Calculated properties

compound, case, functional, remark, result
amorphous Si3N4 with 4.3 NH2 and 4.3 NH per nm², "WCl5 adsorbed on a full inhibitor layer of acetic acid (bound by AcOH + NH2* → C2H3O2* + NH3; 4.3 per nm²), less one molecule per cell,, 1.16 nm² cell", rev-vdW-DF2//r2SCAN+rVV10, not checked against measurements; one patch of a glass that a learned potential made; the slab has a lower form, molecular adsorption energy (negative if bound) -1.11 eV
"methylated amorphous SiO2 (a model of SiOCH), with 2.8 Si-CH3 and 1.4 OH per nm²", "reaction O-H* + Ru(tmm)(CO)3 → O-Ru(CO)3(tmm·H)* (Ru(tmm)(CO)3 = tricarbonyl(trimethylenemethane)ruthenium) at a full inhibitor layer of butanoic acid (bound by nPrCOOH + OH* → C4H7O2* + H2O; 0.7 per nm²), 1.45 nm² cell, gas at 10 Pa", transition-state theory on ωB97M-V//r2SCAN+rVV10, "not checked against measurements; one patch of a glass that a learned potential made; the product can fall back, so it assumes a further step that takes 1 s; the slab may have a lower form; with estimated vibrations", "log10 of the net rate per site in s⁻¹, ignoring competing reactions (150 °C) -27.1; log10 of the net rate per site in s⁻¹, ignoring competing reactions (250 °C) -24.1; log10 of the net rate per site in s⁻¹, ignoring competing reactions (350 °C) -22.4"
Ni adatom on single-layer 1T-HfS2, -, rev-vdW-DF2, the same calculation in r2SCAN+rVV10 missed its lab check on metal adatoms; the program warned about an electronic state, adsorption energy from the free atom (negative if bound) -4.443 eV
Chevrel phase CdMo6S8, r2SCAN structure, PBEsol + Boltzmann transport with a constant mean free path, the same calculation in r2SCAN missed its lab check, ordinary weak-field Hall coefficient at 295 K (negative if electron-like) (field along a) 1.87 ×10⁻¹⁰ m³/C; ordinary weak-field Hall coefficient at 295 K (negative if electron-like) (field along c) -6.45 ×10⁻¹⁰ m³/C; ordinary weak-field Hall coefficient at 295 K (negative if electron-like) (averaged over directions) -0.907 ×10⁻¹⁰ m³/C